We ran r2SCAN meta-GGA on monoclinic PuAg₃Br₂F₆ [C2/m] and found that its sizes of spin moments (with spin-orbit coupling, Pu) is 2.67 μB.
When tetragonal CuFe₃Ti₄ [P4/mmm] is calculated with r2SCAN meta-GGA, the resistivity times mean free path along worst axis is 15.8 ×10⁻¹⁶ Ω m² and the spin polarisation of current is 51 %.